Q: What does RPBE//rev-vdW-DF2 give for the Rh(CH₂CHCH₂)(CO)₂ + O → Rh(CH₂CHCH₂)(CO) + CO₂ reaction with all species adsorbed on Rh(211) (remark: the saddle is only one stage's, and another may be higher; DFT didn't follow the whole path)?
A: The E_act vs. separately adsorbed reactants is 1.66 eV.